DFT results

germanium in Fd-3m, K interstitial at the (111) coherent twin boundary, defect charge +1, most favorable bulk site taken as zero | PBEsol on rescaled r2SCAN geometries (VASP) (remark: not checked against measurements) | site energy at 0.0 Å from the fault center with 6 Ge neighbors -1.161 eV
SiC in P63mc, Si on C's site at the stacking fault (4,1) on (0001), 4H polytype, Zhdanov numbers counted towards the Si face, charge 0, relative to its cubic site in the bulk | r2SCAN (VASP) (remark: not checked against measurements) | segregation energy E_seg (negative if favorable) in locally cubic stacking, 0.3 Å from the fault center on the anion-face side 0.022 eV | E_site at d = 2.2 Å from the fault center (cation-face side, cubic layer) -0.005 eV | segregation energy E_seg (negative if favorable) in locally cubic stacking, 2.8 Å from the fault center on the anion-face side 0.010 eV | relative energy of the site with local hexagonal stacking 4.7 Å from the fault midplane on the cation-face side 0.007 eV | E_site (hexagonal stacking, 10.4 Å from the fault midplane toward the anion face) 0.030 eV
gallium arsenide in F-43m, magnesium on a gallium site at an antiphase domain boundary lying on (110), laterally shifted from the ideal geometry, q = -1, referenced to the corresponding bulk site | r2SCAN (VASP) (remark: not checked against measurements; the reference site may not be converged) | E_site at d = 0.9 Å from the fault center (neighbors: 1 Ga, 3 As) 0.634 eV | site energy at 3.0 Å from the fault center with 4 As neighbors -0.093 eV | site energy at 5.0 Å from the fault center with 4 As neighbors 0.019 eV | site energy at 7.0 Å from the fault center with 4 As neighbors -0.050 eV
Si in Fd-3m, N on Si's site at the extrinsic stacking fault on (111), charge +1, relative to its site in the bulk | HSE06 on r2SCAN geometries (VASP) (remark: not checked against measurements) | site energy at 1.2 Å from the fault center (cubic stacking) 0.033 eV | site energy ΔE in a hexagonal (ABA) stacking environment, 2.0 Å from the central plane of the planar defect 0.015 eV | site energy at 5.1 Å from the fault center (cubic stacking) -0.001 eV
GaP in F-43m, Cd on Ga's site at the intrinsic stacking fault on (111), charge -1, relative to its site in the bulk on the polar fault's lower-energy side | PBEsol on rescaled r2SCAN geometries (VASP) (remark: not checked against measurements; uncertain by about 0.005 eV from the potential step across the fault) | relative energy of the site with local hexagonal stacking 0.4 Å from the fault midplane on the cation-face side -0.031 eV | E_site (hexagonal stacking, 2.8 Å from the fault midplane toward the anion face) -0.019 eV